Simulation summary

Task: estimate the SCAN+rVV10 result for monoclinic HfTa6Mo2 (space group C2/m).
Answer: theoretical electronic band gap 0.00 eV

Task: estimate the r²SCAN+rVV10 result for orthorhombic Zr2CrN3 (space group Immm).
Answer: theoretical electronic band gap 0.00 eV

Q: What does r²SCAN+D3(BJ)-ATM give for tetragonal YCuOSe (space group P4/nmm)?
A: The theoretical electronic band gap is 1.83 eV.
In the lab, YCuOSe (P4/nmm) shows an optical gap of 2.58 eV (polycrystal, bulk).

Q: What does HSE06 give for Cu3AgCd2I8 (space group C2)?
A: The theoretical electronic band gap is 2.68 eV.

Q: What does HSE06 give for orthorhombic Cd8SeTe7 (space group Pmm2)?
A: The theoretical electronic band gap is 1.40 eV.

Q: What does HSEsol give for a thin (001)-oriented layer of NaSbS2 (t ≈ 11 Å, outermost Na atoms replaced with Tl)?
A: The theoretical electronic band gap is 0.64 eV.

Task: estimate the HSE06 result for the trigonal NiCu5(11-20) surface (space group P-3m1) (7.5 Å thick layer).
Answer: theoretical electronic band gap 0.00 eV

Task: estimate the LDA result for rhombohedral RbInS2 (space group R-3m).
Answer: theoretical electronic band gap 1.56 eV

Q: What does optB88-vdW give for the (100) surface of La2Ir2Cu (space group Immm) (8.6 Å film)?
A: The theoretical electronic band gap is 0.00 eV.

Q: What does HSE06 give for the cubic MgSc2Ir(110) surface (space group Fm-3m) (9.4 Å thick layer)?
A: The theoretical electronic band gap is 0.00 eV.

Task: estimate the HSE06 result for the trigonal Sc2Zr3N4(10-10) surface (space group P-3m1) (8.3 Å thick layer).
Answer: theoretical electronic band gap 0.00 eV

Q: What does r2SCAN give for the tetragonal YNiZnSi2(100) surface (space group I-4m2) (7.8 Å thick layer)?
A: The theoretical electronic band gap is 0.00 eV.

Task: estimate the HSE06@PBE result for K3ZnH5 (space group I4/mcm).
Answer: theoretical electronic band gap 4.79 eV

Task: estimate the HSE06 result for orthorhombic MgZrN2 (space group Pnma).
Answer: theoretical electronic band gap 2.45 eV

Q: What does v2-sregTM give for the cubic Zr3Sn(111) surface (space group Pm-3m) (7.6 Å thick layer)?
A: The theoretical electronic band gap is 0.00 eV.
Measurements on bulk Zr3Sn (A15, Pm-3n) find a band gap of 0 eV (a metal, no gap).

Q: What does HSE06 give for the tetragonal CoCu3Al5(100) surface (space group I-4m2) (4.0 Å thick layer)?
A: The theoretical electronic band gap is 0.00 eV.

Q: What does OFR2 give for tetragonal W3S2 (space group I4/mmm)?
A: The theoretical electronic band gap is 0.00 eV.

Task: estimate the HSE06@PBE result for cubic KCdF3 (space group Pm-3m).
Answer: theoretical electronic band gap 4.97 eV

Task: estimate the OFR2 result for tetragonal TaPt2 (space group I4/mmm).
Answer: theoretical electronic band gap 0.00 eV

Task: estimate the r2SCAN result for MgPb3S2SeTe (space group I4mm).
Answer: theoretical electronic band gap 0.94 eV

Q: What does PBEsol give for the cubic ScPtPdIn(110) surface (space group F-43m) (4.6 Å thick layer)?
A: The theoretical electronic band gap is 0.00 eV.

Q: What does r²SCAN+SOC give for the orthorhombic Ag7Zn2Ga2(010) surface (space group Imm2) (17.6 Å thick layer)?
A: The theoretical electronic band gap is 0.00 eV.

Task: estimate the HSE06 result for the tetragonal Mg3PtAu2(101) surface (space group P4/mmm) (6.0 Å thick layer).
Answer: theoretical electronic band gap 0.00 eV

Q: What does r2SCAN give for the cubic TiIrZnGa(110) surface (space group F-43m) (12.9 Å thick layer)?
A: The theoretical electronic band gap is 0.00 eV.

Task: estimate the HSE06+D3(BJ) result for monoclinic ZrSnS2Se2 (space group C2/m).
Answer: theoretical electronic band gap 0.49 eV

Task: estimate the PBEsol result for tetragonal TiPd (space group P4/mmm).
Answer: theoretical electronic band gap 0.00 eV

Task: estimate the HSE06 result for a thin (010)-oriented layer of Ag5Cu (thickness ≈ 8 Å, indexed as {11-20} in the underlying hexagonal cell, Cd substituted for the outermost Ag).
Answer: theoretical electronic band gap 0.00 eV

Q: What does HSE06 give for GaAl4P2As3 (space group I-4m2)?
A: The theoretical electronic band gap is 2.14 eV.

Q: What does HSE06 give for orthorhombic HfMoSi (space group Pnma)?
A: The theoretical electronic band gap is 0.00 eV.

Q: What does HSE06 give for orthorhombic FeNiGe4 (space group Cmmm)?
A: The theoretical electronic band gap is 0.00 eV.

Q: What does r2SCAN give for the tetragonal Ge(101) surface (space group P42/mnm) (film thickness: 9.7 Å, termination: H)?
A: The theoretical electronic band gap is 1.77 eV.

Q: What does GAM give for the tetragonal Al2CO(110) surface (space group I-42d) (9.4 Å thick layer)?
A: The theoretical electronic band gap is 1.44 eV.